Compound & Space group & Case & Theory & Remark & Result \\
\hline
Co2Pt3 & I4/mmm & - & PBEsol+DMFT & - & long-time d-shell moment in the paramagnet (maximum over sites) 1.313 μ_B; largest instantaneous d-shell magnetic moment 1.806 μ_B \\
SrH2S2 & P-3m1, trigonal & - & HSE06+D3 & - & calculated direct gap Eg,dir 4.830 eV; reciprocal of the direction-averaged inverse hole effective mass 0.878 m₀ \\
intermetallic Zn4Ag3 & I4/mmm, tetragonal & - & DFT (PBEsol) & doubtful: it relaxed to a cell whose proportions differ from the given one's by over 8% & reflectance (589 nm) 61.15 %; real refractive index (589 nm) 1.875; 589 nm extinction coefficient 3.323; real refractive index (193 nm) 0.855; 193 nm extinction coefficient 1.370 \\
intermetallic In6Al7 & R-3m, rhombohedral & Hg_In center (16-fold site), site fraction 1/24 & DFT (PBEsol) & doubtful & DOS within ~0.4 eV of EF 0.417 states/eV per atom \\
TiNi2Si3 (titanium nickel silicide) & I4/mmm, tetragonal & (101) surface, 11.0 Å thick layer & optPBE-vdW & - & DOS within ~0.2 eV of EF 0.486 states/eV per atom \\
intermetallic Ca6Zn5Sn(100) slab & Immm, orthorhombic & 7.7 Å thick layer & HSE06 hybrid DFT & doubtful: it includes the strain energy of another functional's geometry & specific surface energy 0.69 J m-2 \\
InAl2NAs2 & P3m1, trigonal & - & DFT (PBEsol) & without LO-TO splitting & highest phonon wavenumber at q = 0 (without LO–TO splitting) 670 cm⁻¹ \\
Cs2CdGeS3O & P1 & - & r2SCAN meta-GGA & doubtful & reciprocal of the direction-averaged inverse hole effective mass 2.517 m₀ \\
Ba3SiO5 & I4/mcm & Co substituting for Si, 1 in 4 & optPBE-vdW & - & total magnetic moment per cell 4.999 μ_B; largest atomic spin magnetic moment 2.916 μ_B \\
La2Pd4AgSi3 (lanthanum palladium silver silicide) & P-4m2, tetragonal & - & r2SCAN meta-GGA & - & unit-cell parameter a 4.340 angstrom; lattice parameter c 10.10 angstrom \\
NbVP (niobium vanadium phosphide) & P31m, trigonal & W_V center, site fraction 1/9 & PET-OMat-S (machine-learned potential) & - & substitution energy 0.97 eV \\
Mn11Si5 & Pm-3m & neutral Mn vacancy (next to 8 Mn), 32-atom cell & r2SCAN meta-GGA & - & mean radial displacement of the defect's first coordination shell (positive outward) -0.126 angstrom; displacement d_max of the most displaced host atom 0.126 angstrom \\
SrLaGa2 & P21/m & - & r2SCAN meta-GGA & - & unit-cell parameter a 6.355 angstrom; unit cell dimension b 4.365 angstrom; lattice parameter c 9.096 angstrom; density 5.125 g cm⁻³; mean nearest-neighbour (NN) spacing 2.970 angstrom; conventional-cell β 110.0 ° \\
tetragonal Cu2CdGeSe4 & - & Au_Cu center, with 25% gold & DFT (PBEsol) & - & unit-cell parameter a 5.786 angstrom; lattice parameter c 11.14 angstrom; mean dopant–neighbour distance over the 4 closest atoms 2.553 angstrom; volumetric strain based on volume per atom 3.062 % \\
intermetallic Ru2CoNi3Al6 & P4mm, tetragonal & Al_Ni^0 center (next to 8 Al, 5 Ni and 1 Ru), 48-atom host supercell, chemical potentials taken from the elemental phases & DFT (PBEsol) & - & ΔEf 1.60 eV \\
ScAu8Ag2 & C2/m & - & DFT (PBEsol) & - & lowest q = 0 optical phonon frequency ν_opt (minus sign if imaginary) 59.93 cm⁻¹ \\
In2PAs(100) slab & Pca21, orthorhombic & 10.9 Å thick layer & GW (G₀W₀@r²SCAN) & - & calculated direct gap Eg,dir 1.240 eV \\
BaSbSe2F & P21/c, monoclinic & - & r²SCAN+rVV10 & doubtful: differences from other cells or methods may come from unequal k-meshes, smearings or other settings & reciprocal of the direction-averaged inverse hole effective mass 2.049 m₀ \\
Cu4Ge2Te5Se & P1, triclinic & - & r2SCAN meta-GGA & - & density 5.971 g cm⁻³; mean nearest-neighbour (NN) spacing 2.496 angstrom; unit-cell parameter a 6.907 angstrom; unit cell dimension b 7.186 angstrom; lattice parameter c 7.212 angstrom; mean bond length at the Se site for 4-fold coordination 2.414 angstrom \\
La8P3Se5 & R-3m, rhombohedral & - & r2SCAN meta-GGA & - & DOS within ~0.4 eV of EF 0.425 states/eV per atom \\
intermetallic Co2Ag2Cu(11-20) slab & R3m, rhombohedral & 8.0 Å thick layer & EAM (force field) & - & specific surface energy 1.34 J m-2 \\
GaSiO3(11-20) slab & P-31m, trigonal & 4.7 Å thick layer & DFT (PBEsol) & doubtful: the cells may differ in a second way, such as a distortion that only some of them made, so their differences needn't come from the stated change & ionization potential (IP) 7.13 eV \\
intermetallic LaNiBi & F-43m, cubic & Ni_Bi^0 center, 24-atom host supercell, chemical potentials taken from the elemental phases & HSE06 hybrid DFT & doubtful: it includes the strain energy of another functional's geometry & ΔEf 3.80 eV \\
CsNa2H2F & Immm & (010) surface, 11.5 Å film & MS1 & doubtful: it includes the strain energy of another functional's geometry & specific surface energy 0.22 J m-2 \\